According to GGA-PBEsol, a neutral Si interstitial (Si(i)) in Sn6Ge7Si3 (Pm) (32-atom cell, μi = μi(pure element)) has a defect formation enthalpy ΔHf of 1.32 eV. At the GGA-PBEsol level, AlNi2B2 (P2/m) shows an average DOS within approximately ±0.4 eV of the Fermi level of 0.254 states/eV per atom. According to HSE, neutral antisite Ga on the Sb sublattice (GaSb) (site 7 of 7) in GaIn6Sb7 (P1) (28-atom cell, μi = μi(pure element)) (remark: doubtful: it includes the strain energy of another functional's geometry) has a defect formation enthalpy ΔHf of 1.82 eV. According to r2SCAN+D4, InSbTe3 (P2/m) has an average DOS within approximately ±0.4 eV of the Fermi level of 0.335 states/eV per atom. According to HSE, the (11-20) surface of Ti4AuZnC2 (P-6m2) (4.5 Å film) has an average DOS within approximately ±0.2 eV of the Fermi level of 0.458 states/eV per atom. At the r²SCAN level, Hf substituting for V (site 2 of 4) in V3S5 (P-1) (1 in 12) (remark: doubtful: it includes the strain energy of another functional's geometry) shows a substitution energy E_sub of -1.65 eV. At the r²SCAN level, a neutral Pd vacancy (site 3 of 3) in Sr4PtPd5P6 (Immm) (32-atom cell) shows an average DOS within approximately ±0.4 eV of the Fermi level of 0.339 states/eV per atom. According to GGA-PBEsol, AlSnS2 (R-3m) has a volume per atom of 20.8 Å³ per atom. According to r²SCAN, Li replacing Mg (LiMg) in PdPt6Mg (Fm-3m) (1 out of 4) has an average DOS within approximately ±0.4 eV of the Fermi level of 0.949 states/eV per atom. At the HSE level, a (110) film of Hf3RhCu2 (about 9 Å thick ({110} on the underlying cubic axes), with Au for the outermost Cu) shows an average DOS within approximately ±0.2 eV of the Fermi level of 0.612 states/eV per atom. According to HSE, N substituting for S (next to 1 Cu, 1 Mn and 2 Zr) in CuMnZrS4 (Imma) (1 in 16) has an average DOS within approximately ±0.4 eV of the Fermi level of 0.159 states/eV per atom, a spin polarization near the Fermi level of 96.86 %, a M_tot per cell of 15 μB and a largest local magnetic moment (spin contribution) of 4.050 μB. At the r²SCAN level, a neutral C vacancy in Zr5AlC2 (P-6m2) (32-atom cell, from the pure elements) shows a defect formation enthalpy ΔHf of 3.04 eV. According to HSE, a neutral missing Ge atom (VGe) in Mo5Ge3C (P63/mcm) (36-site supercell) has an average DOS within approximately ±0.4 eV of the Fermi level of 0.584 states/eV per atom. According to HSE, PbSnNi4Yb2 (P4/mmm) has a formation energy per atom of -0.07 eV atom⁻¹. At the r2SCAN+D3(BJ) level, Ga2CuRh4Y (P4/mmm) shows an average DOS within approximately ±0.4 eV of the Fermi level of 0.470 states/eV per atom. At the DFT-LDA level, a neutral Mg interstitial (Mg(i)) in In5ZnMg4 (P-1) (30-atom cell, μi = μi(pure element)) (remark: doubtful: it includes the strain energy of another functional's geometry) shows a defect formation enthalpy ΔHf of 0.11 eV. According to SCAN, a (11-20)-oriented SrLi4As2 surface (R-3m) (t_film = 6.6 Å) (remark: doubtful: it includes the strain energy of another functional's geometry) has a surface energy per unit area of 0.89 J/m^2. According to rSCAN, the (100) surface of marcasite FeS2 (Pnnm) (6.6 Å film) (remark: doubtful: it includes the strain energy of another functional's geometry) has a surface energy per unit area of 2.05 J/m^2. At the r2SCAN+rVV10 level, the (110) surface of KTaN2 (I-42d) (4.1 Å film) shows an electron affinity of 2.62 eV. At the DD-r2SCANH level, YSiTe3 (P-31m) shows a computed largest eigenvalue gap in the neighborhood of the Fermi level of 1.801 eV and a computed HOMO-LUMO gap of 1.801 eV. According to rev-vdW-DF2, Ag replacing Pt (AgPt) (site 3 of 3) in Pd3Pt3Y2 (Pmmm) (1 out of 12) (remark: doubtful: it includes the strain energy of another functional's geometry) has a substitution energy E_sub of 0.64 eV. According to GFN1-xTB (tight binding), GaAl5NP3As2 (Pm) has a modulus of rigidity (Hill average) of 33.11 GPa, a VRH Young's modulus of 85.69 GPa, an ω_max(Γ) of the simulation cell of 443.8 cm⁻¹, a ΔE_mix vs. Pm Ga6NP3As2 and Pm Al6NP3As2 of -13.72 meV/atom, a ν_VRH of 0.294 and an empirical Vickers hardness estimate of 5.000 GPa. At the GGA-PBEsol level, AlZn2AuLa4 (C2/m) shows a formation energy per atom of -0.40 eV atom⁻¹. At the r²SCAN level, a neutral missing Pd atom (VPd) in SnPdHf (P63mc) (36-atom cell, μi = μi(pure element)) shows a defect formation enthalpy ΔHf of 1.96 eV. At the TASK level, NiMg5 (P4/mmm) shows a computed electronic band gap of 0.00 eV. According to rev-vdW-DF2, VSnSe4 (P2/m) has an average DOS within approximately ±0.4 eV of the Fermi level of 0.628 states/eV per atom, a spin polarization near the Fermi level of 29.59 % and a largest local magnetic moment (spin contribution) of 0.703 μB. At the HSE level, a (010)-oriented monoclinic ferric arsenate surface (t_film = 12.2 Å) (remark: not the ground state) shows a largest local magnetic moment (spin contribution) of 4.087 μB. At the DSH level, a neutral Ge-on-Pb antisite in Ag2PbGeS4 (Ama2) (32-atom cell) shows a computed largest eigenvalue gap in the neighborhood of the Fermi level of 2.520 eV and a computed HOMO-LUMO gap of 2.520 eV. In the lab, undoped Ag2PbGeS4 (orthorhombic, Ama2) shows a band gap of 1.68 eV. According to MACE-MPA-0 (machine-learned potential), a neutral missing Si atom (VSi) (site 4 of 5) in Si5C7 (Pm) (24-atom supercell, Si-rich conditions) has a defect formation enthalpy ΔHf of 2.31 eV. At the r2SCAN+D4 level, Sb6SSe3Te5 (Cm) shows a formation energy per atom of -0.18 eV atom⁻¹. At the r²SCAN level, a neutral missing Te atom (VTe) (site 1 of 2) in La6GeP2Te3 (P-1) (36-atom cell, μi = μi(pure element)) shows a defect formation enthalpy ΔHf of 4.41 eV. According to MS-PBEl, Cu4Pb3CaAs4F4 (I4mm) has an average DOS within approximately ±0.4 eV of the Fermi level of 0.344 states/eV per atom.